{"compound": "LaNi₄Zn₂(100)", "space_group": "I4/mmm", "system": "9.3 Å thick layer", "method": "DFT-PBEsol", "density of states within about 0.2 eV of the Fermi level [states/eV per atom]": 0.745}
{"compound": "MnIr₄Ga₃", "space_group": "I4/mmm", "system": "neutral missing Mn atom, supercell of 32 atoms", "method": "PBEsol+DMFT", "largest lasting moment of a d shell in the paramagnet [μB]": 3.832, "largest instantaneous moment of a d shell [μB]": 3.959}
{"compound": "PtCu₆", "space_group": "R3̄m", "method": "DFT-PBEsol", "density of states within about 0.4 eV of the Fermi level [states/eV per atom]": 0.311}
{"compound": "Ru₂CuZn₉", "space_group": "P4/mmm", "system": "neutral missing Ru atom, 48-atom host supercell, chemical potentials taken from the elemental phases", "method": "optPBE-vdW", "remark": "doubtful: it includes the strain energy of another functional's geometry", "formation energy [eV]": 0.4}
{"compound": "Au₅Sn₄(101)", "space_group": "I4/m", "system": "11.3 Å thick layer", "method": "BEEF-vdW", "work function [eV]": 4.6}
{"compound": "NaAgGaBO4", "space_group": "I-4", "method": "HSE03", "remark": "doubtful", "hole mass (harmonic mean over directions) [m_e]": 1.643}
{"compound": "RhAgTe₄", "space_group": "P2/m", "system": "neutral missing Te atom (4-fold site), supercell of 24 atoms", "method": "HISS", "density of states within about 0.4 eV of the Fermi level [states/eV per atom]": 0.246}
{"compound": "Sn₃Se₄", "space_group": "R3̄m", "system": "neutral missing Se atom (6-fold site), 28-atom supercell, Se-rich conditions", "method": "DFT (r2SCAN)", "remark": "doubtful: it includes the strain energy of another functional's geometry", "formation energy [eV]": 1.2}
{"compound": "indium gallium zinc oxide (InGaZnO₄)", "space_group": "R3m", "system": "B incorporated on the Ga sublattice, substituted fraction x = 1/4", "method": "optB88-vdW", "remark": "doubtful: it includes the strain energy of another functional's geometry", "substitution energy [eV]": 0.9}
{"compound": "W₃MoS₅Te₃", "space_group": "Pm", "system": "neutral S self-interstitial, 24-atom host supercell, chemical potentials taken from the elemental phases", "method": "PET-OMat-S (machine-learned potential)", "remark": "doubtful: it includes the strain energy of another functional's geometry", "formation energy [eV]": 1.6}
{"compound": "Ta₂Zn₃Al₃", "space_group": "Pmmm", "system": "Ga incorporated on the Zn sublattice (next to 4 Al, 4 Ta and 4 Zn), substituted fraction x = 1/12", "method": "hybrid DFT (HSE06)", "density of states within about 0.4 eV of the Fermi level [states/eV per atom]": 0.277}
{"compound": "MgSn₃Zn₂O₆", "space_group": "Cm", "system": "neutral Mg-on-Zn antisite defect (site 1 of 2), supercell of 24 atoms", "method": "r2SCAN+D3(BJ)-ATM", "theoretical widest gap near the Fermi level [eV]": 2.396, "theoretical gap between filled and empty levels [eV]": 2.396}